Within transition-state theory on r2SCAN+rVV10, the reaction C5H7O2* + H2O → Hacac + OH* at a full inhibitor layer of acetylacetone (enol) (bound by Hacac + NH2* → C5H7O2* + NH3; 3.4 per nm²) on NH2/NH-terminated amorphous Si3N4 (4.3 NH2/nm², 4.3 NH/nm²) (1.16 nm² periodic slab, gas held at 10 Pa) (remark: this method missed its lab check on layers' densities and losses; a higher saddle may lie on the way; its edge-sharing tetrahedra may be unusually reactive; one patch of a glass that a learned potential made; the loss may only thin the layer; the slab has a lower form) is found to have a log10 of the site-normalised net rate (s⁻¹) at 150 °C, parallel reactions not considered of -5.8, a log10 of the site-normalised net rate (s⁻¹) at 250 °C, parallel reactions not considered of -4.7, a log10 of the site-normalised net rate (s⁻¹) at 350 °C, parallel reactions not considered of -3.9 and a log10 of the site-normalised net rate (s⁻¹) at 450 °C, parallel reactions not considered of -3.3.

The reaction RuCp2 → Ru(C5H5)* + C5H5* (RuCp2 = bis(cyclopentadienyl)ruthenium) on OH-terminated amorphous TiO2 (4.1 OH nm⁻²) (1.46 nm² periodic slab, gas held at 10 Pa) was studied in transition-state theory on r2SCAN+rVV10 (remark: this method missed its lab check on sticking probabilities; a higher saddle may lie on the way; one patch of a glass that a learned potential made; the product can fall back, so it assumes a further step that takes 1 s; the product is barely a minimum; the saddle covers only part of the step; with estimated vibrations), where its log10 of the site-normalised net rate (s⁻¹) at 150 °C, parallel reactions not considered equals -28.9, its log10 of the site-normalised net rate (s⁻¹) at 250 °C, parallel reactions not considered equals -26.0, its log10 of the site-normalised net rate (s⁻¹) at 350 °C, parallel reactions not considered equals -24.0 and its log10 of the site-normalised net rate (s⁻¹) at 450 °C, parallel reactions not considered equals -22.6.

Within transition-state theory on ωB97M-V//r2SCAN+rVV10, the reaction [C5H7O2]* + Ru(tmm)(CO)3 → [C5H7O2]Ru(tmm)(CO)2* + CO (Ru(tmm)(CO)3 = tricarbonyl(trimethylenemethane)ruthenium) at a full inhibitor layer of acetylacetone (enol) (bound by Hacac + OH* → C5H7O2* + H2O; 3.0 per nm²) on hydroxylated ZrO2(-111) in the monoclinic phase, with 4.5 bridging OH/nm² (1.33 nm² periodic slab, gas held at 10 Pa) (remark: not checked against measurements; from a constrained structure, not a true saddle; the final products' energy is unknown; with estimated vibrations) is found to have a log10 of the site-normalised net rate (s⁻¹) at 150 °C, parallel reactions not considered of -55.5, a log10 of the site-normalised net rate (s⁻¹) at 250 °C, parallel reactions not considered of -45.0 and a log10 of the site-normalised net rate (s⁻¹) at 350 °C, parallel reactions not considered of -37.8.

The reaction O-H* + MoOCl4 → O-MoOCl3* + HCl at a full inhibitor layer of aniline (bound by aniline + OH* → C6H6N* + H2O; 4.5 per nm²), less one molecule per cell, on OH-terminated amorphous Al2O3 (7.2 OH nm⁻²) (1.11 nm² periodic slab, gas held at 10 Pa) was studied in transition-state theory on optB88-vdW//r2SCAN+rVV10 (remark: not checked against measurements; from a constrained structure, not a true saddle; one patch of a glass that a learned potential made; the slab has a lower form; the true top may be higher; with estimated vibrations), where its log10 of the site-normalised net rate (s⁻¹) at 250 °C, parallel reactions not considered equals -6.2, its log10 of the site-normalised net rate (s⁻¹) at 400 °C, parallel reactions not considered equals -5.0 and its log10 of the site-normalised net rate (s⁻¹) at 550 °C, parallel reactions not considered equals -4.1.

Within transition-state theory on ωB97M-V//r2SCAN+rVV10, the reaction [C11H19O2]* + Mo(CO)6 → [C11H19O2]Mo(CO)5* + CO at a full inhibitor layer of 2,2,6,6-tetramethyl-3,5-heptanedione (enol) (bound by Hthd + OH* → C11H19O2* + H2O; 1.4 per nm²) on amorphous SiO2 with 4.1 OH per nm² (1.45 nm² cell, gas at 10 Pa) (remark: not checked against measurements; an unconfirmed saddle; one patch of a glass that a learned potential made; the reference layer relaxed to a lower form; the slab has a lower form; with estimated vibrations) is found to have a log10 of the site-normalised net rate (s⁻¹) at 150 °C, parallel reactions not considered of -17.9, a log10 of the site-normalised net rate (s⁻¹) at 250 °C, parallel reactions not considered of -14.5 and a log10 of the site-normalised net rate (s⁻¹) at 350 °C, parallel reactions not considered of -12.3.

The reaction [C4H8O3P]H* + RuO4 → [C4H8O3P]ORuO2(OH)* at a full inhibitor layer of butylphosphonic acid (bound by BuPO3H2 → PC4H10O3* + ½ H2; 5.7 per nm²) on bare Ru(0001) (1.57 nm² cell, gas at 10 Pa) was studied in transition-state theory on optB88-vdW//r2SCAN+rVV10 (remark: not checked against measurements; each molecule is taken to wait as the bound ion; the adsorbed precursor is ionized, so this holds only at about one per cell; the reference layer relaxed to a lower form; with estimated vibrations), where its log10 of the site-normalised net rate (s⁻¹) at 150 °C, parallel reactions not considered equals -4.9, its log10 of the site-normalised net rate (s⁻¹) at 250 °C, parallel reactions not considered equals -2.8 and its log10 of the site-normalised net rate (s⁻¹) at 350 °C, parallel reactions not considered equals -2.3.

The reaction RuO4 → RuO3* + O* on bare Ir(111) (1.02 nm² cell, gas at 10 Pa) was studied in transition-state theory on r2SCAN+rVV10 (remark: this method missed its lab check on sticking probabilities; a higher saddle may lie on the way; a lower, reacted state exists; an upper limit; no saddle was found), where its log10 of the site-normalised net rate (s⁻¹) at 150 °C, parallel reactions not considered equals 4.3, its log10 of the site-normalised net rate (s⁻¹) at 250 °C, parallel reactions not considered equals 4.3, its log10 of the site-normalised net rate (s⁻¹) at 350 °C, parallel reactions not considered equals 4.2 and its log10 of the site-normalised net rate (s⁻¹) at 450 °C, parallel reactions not considered equals 4.2.

Within transition-state theory on optB88-vdW//r2SCAN+rVV10, the reaction OH* + BuPO3H2 → O2P(OH)Bu* + H2O (BuPO3H2 = butylphosphonic acid) on OH-terminated amorphous Ta2O5 (4.7 OH nm⁻²) (1.27 nm² periodic slab, gas held at 10 Pa) (remark: r2SCAN+rVV10 missed its lab check on sticking probabilities; a higher saddle may lie on the way; a lower path may exist; one patch of a glass that a learned potential made; the slab has a lower form; with estimated vibrations) is found to have a log10 of the site-normalised net rate (s⁻¹) at 150 °C, parallel reactions not considered of 2.0, a log10 of the site-normalised net rate (s⁻¹) at 250 °C, parallel reactions not considered of 4.2, a log10 of the site-normalised net rate (s⁻¹) at 350 °C, parallel reactions not considered of 4.3 and a log10 of the site-normalised net rate (s⁻¹) at 450 °C, parallel reactions not considered of 4.2.

The reaction HfCl4 → HfCl3* + Cl* at a full inhibitor layer of (dimethylamino)dimethyl(octyl)silane (bound by SiMe2(nOct)(NMe2) → SiC12H28N* + ½ H2; 1.3 per nm²), less one molecule per cell, on clean Cu(111) (1.48 nm² periodic slab, gas held at 10 Pa) was studied in transition-state theory on optB88-vdW//r2SCAN+rVV10 (remark: not checked against measurements; the product can fall back, so it assumes a further step that takes 1 s; with estimated vibrations), where its log10 of the site-normalised net rate (s⁻¹) at 150 °C, parallel reactions not considered equals -2.3, its log10 of the site-normalised net rate (s⁻¹) at 250 °C, parallel reactions not considered equals -2.2 and its log10 of the site-normalised net rate (s⁻¹) at 350 °C, parallel reactions not considered equals -3.6.

Within transition-state theory on optB88-vdW//r2SCAN+rVV10, the reaction Mo(NtBu)2(NMe2)2 → Mo(NtBu)(NMe2)2* + NtBu* (Mo(NtBu)2(NMe2)2 = bis(tert-butylimido)bis(dimethylamido)molybdenum) at a full inhibitor layer of butylphosphonic acid (bound by BuPO3H2 → PC4H10O3* + ½ H2; 5.9 per nm²) on clean Mo(110) (1.54 nm² periodic slab, gas held at 10 Pa) (remark: not checked against measurements; a structure isn't fully relaxed; a surface atom is drawn up, over an unknown barrier; from a constrained structure, not a true saddle; its electronic state is in doubt; the final products' energy is unknown; with estimated vibrations) is found to have a log10 of the site-normalised net rate (s⁻¹) at 150 °C, parallel reactions not considered of -86.2, a log10 of the site-normalised net rate (s⁻¹) at 250 °C, parallel reactions not considered of -70.9 and a log10 of the site-normalised net rate (s⁻¹) at 350 °C, parallel reactions not considered of -60.6.

Within transition-state theory on optB88-vdW//r2SCAN+rVV10, the reaction MoO2Cl2 → MoO2Cl* + Cl* at a full inhibitor layer of aniline (bound by aniline → aniline*; 1.8 per nm²), less one molecule per cell, on clean Pt(111) (1.67 nm² periodic slab, gas held at 10 Pa) (remark: not checked against measurements; the product can fall back, so it assumes a further step that takes 1 s; with estimated vibrations) is found to have a log10 of the site-normalised net rate (s⁻¹) at 250 °C, parallel reactions not considered of 2.7, a log10 of the site-normalised net rate (s⁻¹) at 400 °C, parallel reactions not considered of 1.4 and a log10 of the site-normalised net rate (s⁻¹) at 550 °C, parallel reactions not considered of -1.1.

The reaction O-H* + SiCl4 → O-SiCl3* + HCl on amorphous Si2N2O with surface coverages of 1.7 nm⁻² for NH2, 3.4 nm⁻² for OH and 3.4 nm⁻² for NH (1.18 nm² periodic slab, gas held at 10 Pa) was studied in transition-state theory on rev-vdW-DF2//r2SCAN+rVV10 (remark: this method missed its lab check on sticking probabilities; its edge-sharing tetrahedra may be unusually reactive; one patch of a glass that a learned potential made; the slab has a lower form; with estimated vibrations), where its log10 of the site-normalised net rate (s⁻¹) at 150 °C, parallel reactions not considered equals -2.7, its log10 of the site-normalised net rate (s⁻¹) at 250 °C, parallel reactions not considered equals -2.3, its log10 of the site-normalised net rate (s⁻¹) at 350 °C, parallel reactions not considered equals -2.0 and its log10 of the site-normalised net rate (s⁻¹) at 450 °C, parallel reactions not considered equals -1.7.

Within transition-state theory on optB88-vdW//r2SCAN+rVV10, the reaction [CH2O]* + HfCp(NMe2)3 → NMe2* + [CH2O]Hf(C5H5)(NMe2)2* (HfCp(NMe2)3 = (cyclopentadienyl)tris(dimethylamido)hafnium) at a full inhibitor layer of trimethoxy(propyl)silane (bound by Si(nPr)(OMe)3 → SiC5H13O2* + CH2O* + ½ H2; 2.0 per nm²) on clean W(110) (1.48 nm² periodic slab, gas held at 10 Pa) (remark: not checked against measurements; from a constrained structure, not a true saddle; the final products' energy is unknown; with estimated vibrations) is found to have a log10 of the site-normalised net rate (s⁻¹) at 150 °C, parallel reactions not considered of -29.3, a log10 of the site-normalised net rate (s⁻¹) at 250 °C, parallel reactions not considered of -25.1 and a log10 of the site-normalised net rate (s⁻¹) at 350 °C, parallel reactions not considered of -22.1.

Within transition-state theory on HSE06-D3(BJ)//r2SCAN+rVV10, the reaction Ru(EtCp)2 → C14H17Ru* + H* (by C-H scission, and then H2O leaves to the gas; Ru(EtCp)2 = bis(ethylcyclopentadienyl)ruthenium) at a full inhibitor layer of acetic acid (bound by AcOH + OH* → C2H3O2* + H2O; 5.6 per nm²), less one molecule per cell, on Cu2O(100) with 5.6 bridging OH per nm² (a model of copper's native oxide) (1.43 nm² cell, gas at 10 Pa) (remark: not checked against measurements; with estimated vibrations) is found to have a log10 of the site-normalised net rate (s⁻¹) at 150 °C, parallel reactions not considered of -17.6, a log10 of the site-normalised net rate (s⁻¹) at 250 °C, parallel reactions not considered of -14.5 and a log10 of the site-normalised net rate (s⁻¹) at 350 °C, parallel reactions not considered of -12.4.

The reaction O-[C5H13O2Si]* + Hf(OtBu)4 → O-Hf(OtBu)3* + [C5H13O2Si]OtBu* (Hf(OtBu)4 = tetrakis(tert-butoxo)hafnium) at a full inhibitor layer of trimethoxy(propyl)silane (bound by Si(nPr)(OMe)3 + H* → SiC5H13O2* + CH4O; 2.5 per nm²), less one molecule per cell, on OH-terminated amorphous HfO2 (6.7 OH nm⁻²) (1.19 nm² periodic slab, gas held at 10 Pa) was studied in transition-state theory on rev-vdW-DF2//r2SCAN+rVV10 (remark: not checked against measurements; an unconfirmed saddle; crowded by its periodic images; one patch of a glass that a learned potential made; the product can fall back, so it assumes a further step that takes 1 s; with estimated vibrations), where its log10 of the site-normalised net rate (s⁻¹) at 150 °C, parallel reactions not considered equals -32.7, its log10 of the site-normalised net rate (s⁻¹) at 250 °C, parallel reactions not considered equals -30.6 and its log10 of the site-normalised net rate (s⁻¹) at 350 °C, parallel reactions not considered equals -29.1.

Within transition-state theory on r2SCAN+rVV10, the reaction [C5H9O2]* + MoO2Cl2 → Cl* + [C5H9O2]MoO2Cl* at a full inhibitor layer of pivalic acid (bound by tBuCOOH → C5H9O2* + ½ H2; 3.9 per nm²), less one molecule per cell, on pristine (100) surface of TiN (1.78 nm² periodic slab, gas held at 10 Pa) (remark: not checked against measurements; a higher saddle may lie on the way; an unconfirmed saddle; other bonds change too; the adsorbed precursor is ionized, so this holds only at about one per cell; the product can fall back, so it assumes a further step that takes 1 s; with estimated vibrations) is found to have a log10 of the site-normalised net rate (s⁻¹) at 250 °C, parallel reactions not considered of -20.4, a log10 of the site-normalised net rate (s⁻¹) at 400 °C, parallel reactions not considered of -19.3 and a log10 of the site-normalised net rate (s⁻¹) at 550 °C, parallel reactions not considered of -18.5.

The reaction Ru(tmm)(CO)3 → C7H5O3Ru* + H* (by C-H scission; Ru(tmm)(CO)3 = tricarbonyl(trimethylenemethane)ruthenium) on amorphous WO3 with 4.1 × 10¹⁴ OH/cm² (model of W native oxide) (1.46 nm² periodic slab, gas held at 10 Pa) was studied in transition-state theory on rev-vdW-DF2//r2SCAN+rVV10 (remark: this method missed its lab check on sticking probabilities; one patch of a glass that a learned potential made; the product can fall back, so it assumes a further step that takes 1 s; with estimated vibrations), where its log10 of the site-normalised net rate (s⁻¹) at 150 °C, parallel reactions not considered equals -25.8, its log10 of the site-normalised net rate (s⁻¹) at 250 °C, parallel reactions not considered equals -23.6, its log10 of the site-normalised net rate (s⁻¹) at 350 °C, parallel reactions not considered equals -22.0 and its log10 of the site-normalised net rate (s⁻¹) at 450 °C, parallel reactions not considered equals -20.9.